- dicobalt silicide (100)/calcium orthovanadate (100) contact: r2SCAN+rVV10 with HSE06 band edges (remark: this method failed a lab check: a barrier's change between two metals on one substrate) electron barrier height 0.805 eV, hole barrier height 4.20 eV
- silver(100)/calcium hydride bromide (001) contact: r2SCAN+rVV10 with HSE06 band edges (remark: this method failed a lab check: a barrier's change between two metals on one substrate) electron barrier height 1.41 eV, hole barrier height 3.75 eV
- titanium diselenide (0001)/sodium chloride (100) contact: r2SCAN+rVV10 with HSE06 band edges (remark: this method failed a lab check: a barrier's change between two metals on one substrate) electron barrier height 4.42 eV, hole barrier height 2.27 eV
- P6/mmm YSi2(10-10) on Fm-3m K2Te(110): r2SCAN+rVV10 with HSE06 band edges (remark: this method failed a lab check: a barrier's change between two metals on one substrate) electron barrier height 1.16 eV, hole barrier height 1.63 eV
- ThIr5(11-21)/Na2PtO2(011) contact: r2SCAN+rVV10 with HSE06 band edges (remark: this method failed a lab check: a barrier's change between two metals on one substrate) electron barrier height 1.83 eV, hole barrier height 1.36 eV
- Gd2BiO2(101)/yttrium oxide (110) contact: r2SCAN+rVV10 with HSE06 band edges (remark: this method failed a lab check: a barrier's change between two metals on one substrate; 4f levels left out) electron barrier height 2.11 eV, hole barrier height 3.57 eV
- tantalum carbide (100)/silicon(100) contact: r2SCAN+rVV10 with HSE06 band edges (remark: this method failed a lab check: a barrier's change between two metals on one substrate) electron barrier height 0.770 eV, hole barrier height 0.346 eV
- tantalum digermanide (10-10)/cadmium tin arsenide (110) contact: r2SCAN+rVV10 with HSE06 band edges (remark: this method failed a lab check: a barrier's change between two metals on one substrate) electron barrier height -0.230 eV, hole barrier height 0.422 eV
- titanium nitride (100)/aluminum nitride (10-10) contact: r2SCAN+rVV10 with HSE06 band edges (remark: this method failed a lab check: a barrier's change between two metals on one substrate) electron barrier height 2.54 eV, hole barrier height 3.10 eV
- Fm-3m Pt(100) on Pm-3m SrTiO3(100): r2SCAN+rVV10 with HSE06 band edges (remark: this method failed a lab check: a barrier's change between two metals on one substrate) electron barrier height 0.591 eV, hole barrier height 2.74 eV; vs measured: Pt on SrTiO3: Schottky barrier for electrons = 1.1 eV
- interface between amorphous Nb0.6Dy0.4O2.1 and 4H-SiC: r2SCAN with hybrid band edges (remark: a learned potential made the glass; this method failed a lab check: barrier for electrons; 4f levels left out) ΔEc (insulator relative to the semiconductor) -0.291 eV
- R32 Ni3S2(10-11) on Fm-3m CaTe(100): r2SCAN+rVV10 with HSE06 band edges (remark: this method failed a lab check: a barrier's change between two metals on one substrate) electron barrier height 1.25 eV, hole barrier height 0.778 eV
- tin(100)–hafnium silicate (101) interface: r2SCAN+rVV10 with HSE06 band edges electron barrier height 3.65 eV
- trititanium aluminide (20-21)/HgCdTe2(100) [zincblende (110)] contact: r2SCAN+rVV10 with HSE06 band edges (remark: this method failed a lab check: a barrier's change between two metals on one substrate) electron barrier height -0.432 eV, hole barrier height 0.865 eV
- gold(111)/silver metasilicate (010) contact: r2SCAN+rVV10 with HSE06 band edges (remark: this method failed a lab check: a barrier's change between two metals on one substrate) electron barrier height 0.478 eV, hole barrier height 1.54 eV
- copper(110)/strontium metatantalate (001) contact: r2SCAN+rVV10 with HSE06 band edges (remark: this method failed a lab check: a barrier's change between two metals on one substrate) electron barrier height 0.471 eV, hole barrier height 4.33 eV